crystal	space group	case	theory	result
PS	C2/c	at 1 GPa	HLE16	computed band gap 2.49 eV
rhombohedral V2Nb2MoWP6	#146	-	OFR2	average DOS within approximately ±0.4 eV of the Fermi level 0.463 states/eV per atom